First-principles data

Calculations on tetragonal ordered Mg0.5Zn0.5S [I-42d, #122] (at p = 4 GPa) with DD-r2SCANH yield a calculated bandgap of 5.06 eV.

Calculations on rhombohedral BSe [R-3m, #166] with DD-r2SCANH (remark: doubtful: the cell may not be fully relaxed) yield a calculated bandgap of 2.80 eV.

Calculations on Hf2Cr3Pt [R-3m] with hybrid DFT (HSE06) yield a calculated bandgap of 0.00 eV.

With hybrid DFT (HSE06), we obtain for Mg2RuH6 [Fm-3m] a calculated bandgap of 4.42 eV.

With HSE12s, we obtain for EuSi2 [I4/mmm] a calculated bandgap of 0.00 eV.

Calculations on monoclinic V2MoTe6 [C2/m, #12] (-2.25% uniaxial strain parallel to [010]) with DFT-LDA yield a calculated bandgap of 0.00 eV.

With TPSSh, we obtain for monoclinic RbPBr6 [C2/m, #12] ((001) in-plane biaxial strain of -1.5%) a calculated bandgap of 1.38 eV.

Calculations on monoclinic Mg2ZnO3 [Cc, #9] ((001) in-plane biaxial strain of +1.2%) with r2SCAN+D4 yield a calculated bandgap of 2.92 eV.

Calculations on trigonal Hf2TiS6 [P-3m1, #164] ((0001) in-plane biaxial strain of +2%) with r2SCAN+D3(BJ) yield a calculated bandgap of 0.57 eV.

In experiments on PtS2 (P-3m1), the band gap is 0.95 eV (layer-type structure). Calculations on 1T-PtS2 [P-3m1] with HSE06+D3 yield a calculated bandgap of 1.34 eV.

With LDA (VWN), we obtain for tetragonal Hf2Si [I4/mcm, #140] a calculated bandgap of 0.00 eV.

With hybrid DFT (HSE06), we obtain for orthorhombic Cd3Pd3Zn2 [Immm, #71] a calculated bandgap of 0.00 eV.

With hybrid DFT (HSE06), we obtain for hexagonal Ti3In3Al2 [P-62m, #189] a calculated bandgap of 0.00 eV.

With hybrid DFT (HSE06), we obtain for Rb2CsTeH [P4/mmm] a calculated bandgap of 3.06 eV.

With GW (G₀W₀@r2SCAN), we obtain for trigonal MgCd2Se3 [P3m1, #156] a calculated bandgap of 2.06 eV.

Calculations on ZrSn3SSe7 [P3m1] with vdW-DF2 yield a calculated bandgap of 0.38 eV.

Calculations on tetragonal Zr2Pd2AlSb [I-42d, #122] with DSH yield a calculated bandgap of 0.57 eV.

Calculations on Ti2Ir [I4/mmm] with hybrid DFT (HSE06) yield a calculated bandgap of 0.00 eV.

With hybrid DFT (HSE06), we obtain for tetragonal HfS [I41md, #109] a calculated bandgap of 0.32 eV.

Calculations on AgCu2PS4 [Pmn21] with hybrid DFT (HSE06) yield a calculated bandgap of 2.44 eV.

Calculations on orthorhombic BaCdF4 [Cmc21, #36] with hybrid DFT (HSE06) yield a calculated bandgap of 5.95 eV.

With HLE17, we obtain for orthorhombic PbGe3Sn2S2Se4 [Amm2, #38] a calculated bandgap of 0.76 eV.

With DFT (PBEsol), we obtain for Cs3PS3 [R3m] (+1.5% uniaxial strain along [1-100], other dimensions held) a calculated bandgap of 2.33 eV.

With r2SCAN0, we obtain for GeSi2 [Imma] (+1% uniaxial strain along [010], other dimensions held) a calculated bandgap of 1.78 eV.